DFT results

## ω-titanium, uniaxial strain ∥ [11-20]: +0.5%
WC results
theoretical electronic band gap: 0.00 eV
measured: unstrained Ti (P63/mmc): band gap 0 eV (a metal, no gap)

## In3PdNi2 (#65), +3% biaxial strain in (001), no Poisson relaxation
WC results
theoretical electronic band gap: 0.00 eV

## ordered Ge0.75Si0.25 (#160)
HSE06@PBE results
theoretical electronic band gap: 0.79 eV

## LaOH (#70), pressure: 9 GPa
HSE06 results
theoretical electronic band gap: 3.08 eV

## TiGeO4 (#113), with the lattice vectors of SnGeO4
HSE06 results
theoretical electronic band gap: 2.93 eV

## lead zirconate titanate 50/50 (#38), uniaxial strain ∥ [010]: -2%
PBE results
theoretical electronic band gap: 2.31 eV

## GeSc2Te4 (#119)
PBE results
remark: doubtful: the gap is so narrow that the bands may be crossed or inverted
theoretical electronic band gap: 0.06 eV

## ordered WS1.75Se0.25 (#156), uniaxial strain ∥ [11-20]: -3%
HSE06@PBE results
theoretical electronic band gap: 1.35 eV

## antifluorite dilithium telluride, uniaxial strain ∥ [001]: -1.5%
HSE06@PBE results
theoretical electronic band gap: 3.01 eV

## PbHfSr2O6 (#123)
HSE06 results
theoretical electronic band gap: 1.70 eV

## InScYN3 (#44), [001]–[100] shear strain: +5.4%
HSE06 results
theoretical electronic band gap: 2.27 eV

## ZrHf3Ba4S12 (#2)
HSE06@PBE results
theoretical electronic band gap: 2.14 eV